DFT results

r2SCAN+rVV10 predicts that HfI4 adsorbed on a full inhibitor layer of pyridine (bound by pyridine → C5H4N* + ½ H2; 4.7 per nm²) on clean (110) facet of W (1.48 nm² supercell) (remark: not checked against measurements) has a ΔE<sub>ads</sub> for the molecularly adsorbed state (negative = stable) of -0.49 eV.
rev-vdW-DF2//r2SCAN+rVV10 predicts that bis(cyclopentadienyl)dihydridomolybdenum adsorbed on hydroxylated monoclinic ZrO2(-111), with 4.5 bridging OH per nm² (1.33 nm² cell) (remark: not checked against measurements; includes a rearrangement of the surface) has a ΔE<sub>ads</sub> for the molecularly adsorbed state (negative = stable) of -0.85 eV.
optB88-vdW//r2SCAN+rVV10 predicts that bis(tert-butylimido)bis(dimethylamido)molybdenum adsorbed on a full inhibitor layer of ethanol (bound by EtOH → C2H5O* + ½ H2; 6.7 per nm²), less one molecule per cell, on bare TiN(100) (1.78 nm² cell) (remark: not checked against measurements) has a ΔE<sub>ads</sub> for the molecularly adsorbed state (negative = stable) of -0.92 eV.
optB88-vdW//r2SCAN+rVV10 gives trimethoxy(phenyl)silane adsorbed on clean (110) facet of Mo (1.12 nm² supercell) (remark: not checked against measurements; crowded by its periodic images) a ΔE<sub>ads</sub> for the molecularly adsorbed state (negative = stable) of -3.80 eV.
HSE06-D3(BJ)//r2SCAN+rVV10 predicts that NH3 adsorbed on a full inhibitor layer of acetic acid (bound by AcOH + OH* → C2H3O2* + H2O; 0.7 per nm²) on methylated amorphous SiO2 (a model of SiOCH), with 2.8 Si-CH3 and 1.4 OH per nm² (1.45 nm² cell) (remark: r2SCAN+rVV10 missed its lab check on layers' densities and losses; one patch of a glass that a learned potential made; the slab may have a lower form) has a ΔE<sub>ads</sub> for the molecularly adsorbed state (negative = stable) of -0.36 eV.
HSE06-D3(BJ)//r2SCAN+rVV10 predicts that (dimethylamino)trimethylsilane adsorbed on Cu<sub>2</sub>O(100) with bridging OH at an areal density of 5.6/nm², standing in for copper's native oxide (1.43 nm² supercell) (remark: not checked against measurements) has a ΔE<sub>ads</sub> for the molecularly adsorbed state (negative = stable) of -1.06 eV.
r2SCAN+rVV10 predicts that pentakis(dimethylamido)tantalum adsorbed on a full inhibitor layer of bis(dimethylamino)dimethylsilane (bound by SiMe2(NMe2)2 → SiC6H17N2* + ½ H2; 1.9 per nm²) on bare Ru(0001) (1.57 nm² cell) (remark: not checked against measurements) has a ΔE<sub>ads</sub> for the molecularly adsorbed state (negative = stable) of -0.73 eV.
HSE06-D3(BJ)//r2SCAN+rVV10 gives bis(ethylcyclopentadienyl)ruthenium adsorbed on a full inhibitor layer of acetic acid (bound by AcOH + OH* → C2H3O2* + H2O; 5.7 per nm²), less one molecule per cell, on wurtzite CoO(0001) with 5.7 bridging OH per nm² (a model of native cobalt oxide) (1.40 nm² supercell) (remark: not checked against measurements) a ΔE<sub>ads</sub> for the molecularly adsorbed state (negative = stable) of -0.80 eV.
r2SCAN+rVV10 predicts that H2O adsorbed on a full inhibitor layer of trichloro(propyl)silane (bound by Si(nPr)Cl3 + H* → SiC3H7Cl2* + HCl; 2.6 per nm²) on amorphous Si3N4 with 4.3 NH2 and 4.3 NH per nm² (1.16 nm² cell) (remark: this method missed its lab check on layers' densities and losses; one patch of a glass that a learned potential made; the slab has a lower form) has a ΔE<sub>ads</sub> for the molecularly adsorbed state (negative = stable) of -0.38 eV.
HSE06-D3(BJ)//r2SCAN+rVV10 gives HfCl4 adsorbed on a full inhibitor layer of (dimethylamino)trimethylsilane (bound by SiMe3(NMe2) + H* → SiC3H9* + C2H7N; 2.7 per nm²), less one molecule per cell, on amorphous WO<sub>3</sub> with an OH density of 4.1 nm⁻², as a model of native W oxide (1.46 nm² supercell) (remark: not checked against measurements; one patch of a glass that a learned potential made) a ΔE<sub>ads</sub> for the molecularly adsorbed state (negative = stable) of -1.28 eV.
HSE06-D3(BJ)//r2SCAN+rVV10 gives (cyclopentadienyl)tris(dimethylamido)hafnium adsorbed on a full inhibitor layer of butylphosphonic acid (bound by BuPO3H2 + OH* → PC4H10O3* + H2O; 3.3 per nm²) on amorphous HfO<sub>2</sub> with 6.7×10¹⁴ OH/cm² (1.19 nm² supercell) (remark: not checked against measurements; one patch of a glass that a learned potential made) a ΔE<sub>ads</sub> for the molecularly adsorbed state (negative = stable) of -0.90 eV.
optB88-vdW//r2SCAN+rVV10 predicts that H2 adsorbed on amorphous Al<sub>2</sub>O<sub>3</sub> surface of 7.2 OH/nm² carrying the O-WCl<sub>4</sub>* product of the WCl<sub>5</sub> step O-H* + WCl<sub>5</sub> → O-WCl<sub>4</sub>* + HCl (1.11 nm² supercell) (remark: not checked against measurements; one patch of a glass that a learned potential made; the precursor's own reaction is doubtful; the slab has a lower form) has a ΔE<sub>ads</sub> for the molecularly adsorbed state (negative = stable) of 0.03 eV.
rev-vdW-DF2//r2SCAN+rVV10 gives tricarbonyl(2,3-dimethylbutadiene)ruthenium adsorbed on bare C54-TiSi2(001) (1.57 nm² cell) (remark: not checked against measurements; the slab has a lower form) a ΔE<sub>ads</sub> for the molecularly adsorbed state (negative = stable) of -2.90 eV.
r2SCAN+rVV10 predicts that HfCl4 adsorbed on θ-TaN(0001), with a full layer of NH in the places of the next N (0.89 nm² supercell) (remark: not checked against measurements; its electronic state is in doubt) has a ΔE<sub>ads</sub> for the molecularly adsorbed state (negative = stable) of -1.53 eV.
r2SCAN+rVV10 predicts that tetrakis(tert-butoxo)hafnium adsorbed on amorphous TiO<sub>2</sub> with 4.1×10¹⁴ OH/cm² (1.46 nm² supercell) (remark: not checked against measurements; crowded by its periodic images; one patch of a glass that a learned potential made) has a ΔE<sub>ads</sub> for the molecularly adsorbed state (negative = stable) of -2.47 eV.
optB88-vdW//r2SCAN+rVV10 predicts that H2 adsorbed on a full inhibitor layer of bis(dimethylamino)dimethylsilane (bound by SiMe2(NMe2)2 + H* → SiC4H12N* + C2H7N; 3.1 per nm²) on amorphous Ta<sub>2</sub>O<sub>5</sub> with 4.7×10¹⁴ OH/cm² (1.27 nm² supercell) (remark: r2SCAN+rVV10 missed its lab check on layers' densities and losses; one patch of a glass that a learned potential made; the slab has a lower form) has a ΔE<sub>ads</sub> for the molecularly adsorbed state (negative = stable) of -0.06 eV.
optB88-vdW//r2SCAN+rVV10 predicts that AsH3 adsorbed on amorphous Si<sub>2</sub>N<sub>2</sub>O functionalized with NH<sub>2</sub> at 1.7/nm², OH at 3.4/nm² and NH at 3.4/nm² (1.18 nm² supercell) (remark: not checked against measurements; one patch of a glass that a learned potential made; the slab has a lower form) has a ΔE<sub>ads</sub> for the molecularly adsorbed state (negative = stable) of -0.35 eV.
rev-vdW-DF2//r2SCAN+rVV10 predicts that HfCl4 adsorbed on a full inhibitor layer of 3-hexyne (bound by hexyne → C6H9* + ½ H2; 2.7 per nm²), less one molecule per cell, on clean (111) facet of Cu (1.48 nm² supercell) (remark: not checked against measurements) has a ΔE<sub>ads</sub> for the molecularly adsorbed state (negative = stable) of -1.01 eV.
optB88-vdW//r2SCAN+rVV10 predicts that tricarbonyl(trimethylenemethane)ruthenium adsorbed on a full inhibitor layer of (dimethylamino)trimethylsilane (bound by SiMe3(NMe2) + H* → SiC3H9* + C2H7N; 2.7 per nm²), less one molecule per cell, on amorphous MoO3 with 4.1 OH per nm² (a model of molybdenum's native oxide) (1.46 nm² cell) (remark: not checked against measurements; a structure isn't fully relaxed; one patch of a glass that a learned potential made) has a ΔE<sub>ads</sub> for the molecularly adsorbed state (negative = stable) of -1.13 eV.
rev-vdW-DF2//r2SCAN+rVV10 predicts that tetrakis(dimethylamido)hafnium adsorbed on a full inhibitor layer of aniline (bound by aniline → C6H6N* + ½ H2; 4.3 per nm²) on clean NiAl(110) (0.92 nm² supercell) (remark: not checked against measurements) has a ΔE<sub>ads</sub> for the molecularly adsorbed state (negative = stable) of -0.68 eV.
optB88-vdW//r2SCAN+rVV10 gives (dimethylamino)trimethylsilane adsorbed on (0001) facet of wurtzite-type ZnO bearing 5.6 bridging hydroxyl (OH) groups per square nanometer (1.08 nm² supercell) (remark: not checked against measurements; includes a rearrangement of the surface; the polar slab has an unscreened field) a ΔE<sub>ads</sub> for the molecularly adsorbed state (negative = stable) of -0.89 eV.
HSE06-D3(BJ)//r2SCAN+rVV10 predicts that butanethiol adsorbed on (0001)-oriented 4H-SiC whose topmost Si atoms each carry one chemisorbed H (0.98 nm² supercell) (remark: not checked against measurements; on the hexagonally stacked one of this polytype's two terraces) has a ΔE<sub>ads</sub> for the molecularly adsorbed state (negative = stable) of -0.50 eV.
optB88-vdW//r2SCAN+rVV10 predicts that bis(ethylcyclopentadienyl)ruthenium adsorbed on a full inhibitor layer of (dimethylamino)trimethylsilane (bound by SiMe3(NMe2) + H* → SiC3H9* + C2H7N; 3.4 per nm²) on amorphous InGaZnO4 with 6.9 OH per nm² (1.16 nm² cell) (remark: not checked against measurements; crowded by its periodic images; one patch of a glass that a learned potential made; the slab has a lower form) has a ΔE<sub>ads</sub> for the molecularly adsorbed state (negative = stable) of -0.97 eV.